formula, case, theory, remark, 0 K thermochemical threshold energy [eV]
gas-phase ion-pair formation e⁻ + Rh(CO)(PMe3) → Rh(CO)⁻ + PMe3⁺ + e⁻, -, ωB97M-V//ωB97X-D3(BJ), not checked against measurements; far from the other functionals, 8.64
gas-phase dissociative electron attachment e⁻ + SnH3(SMe) → SnH3 + SMe⁻, -, r2SCAN-D4//ωB97X-D3(BJ), not checked against measurements, 1.06
formation of the ZnH⁺/OH⁻ ion pair in electron collisions with free ZnH(OH) molecules, -, PBE0-D3(BJ)//ωB97X-D3(BJ), not checked against measurements, 10.53
gas-phase dissociative electron attachment e⁻ + Cu(acac)(N2) → Cu(acac)⁻ + N2, acac: acetylacetonato, B2GP-PLYP-D3(BJ)//ωB97X-D3(BJ), not checked against measurements, 0.57
electron-impact ion-pair formation from gas-phase Ti(CF3)Cl3 producing TiCl3⁻ and CF3⁺, -, B2GP-PLYP-D3(BJ)//ωB97X-D3(BJ), not checked against measurements, 9.16
gas-phase negative ion formation via e⁻ + InCl2(OCH2CF3) → InCl(OCH2CF3) + Cl⁻, -, r2SCAN-D4//ωB97X-D3(BJ), not checked against measurements, 0.11
"dissociative (e,2e) ionization of gas-phase Mo(C2H4)(CO)5 to C2H4⁺ and neutral Mo(CO)5", -, r2SCAN-D4//ωB97X-D3(BJ), not checked against measurements, 11.36
the gas-phase ion-pair formation e⁻ + GaF(OH) → GaF⁺ + OH⁻ + e⁻, -, B2GP-PLYP-D3(BJ)//ωB97X-D3(BJ), not checked against measurements, 10.70
gas-phase dissociative ionization e⁻ + GeF4(OMe2) → GeF3(OMe2) + F⁺ + 2 e⁻, -, r2SCAN-D4//ωB97X-D3(BJ), not checked against measurements, 22.67
gas-phase dissociative electron attachment e⁻ + Nb(O)Me3 → NbMe3⁻ + O, -, ωB97M-V//ωB97X-D3(BJ), not checked against measurements, 7.25
gas-phase ion-pair formation e⁻ + MoCp2F → MoCpF⁺ + Cp⁻ + e⁻, -, B2GP-PLYP-D3(BJ)//ωB97X-D3(BJ), not checked against measurements, 8.41
the gas-phase dissociative electron attachment e⁻ + BaCl → Ba + Cl⁻, -, B2GP-PLYP-D3(BJ)//ωB97X-D3(BJ), not checked against measurements, 1.16
the gas-phase ion-pair formation e⁻ + VEtCl3 → VEtCl2⁺ + Cl⁻ + e⁻, -, r2SCAN-D4//ωB97X-D3(BJ), not checked against measurements, 7.95
electron-induced dipolar dissociation of gaseous TeF4 into F⁻ and TeF3⁺, -, r2SCAN-D4//ωB97X-D3(BJ), not checked against measurements, 9.60
reaction PH2(CH=CH2)(g) + e⁻ → PH2⁻(g) + C2H3(g), -, ωB97M-V//ωB97X-D3(BJ), not checked against measurements, 2.25
the gas-phase dissociative ionization e⁻ + CoCl2(NHMe2) → CoCl(NHMe2) + Cl⁺ + 2 e⁻, -, ωB97M-V//ωB97X-D3(BJ), not checked against measurements, 16.73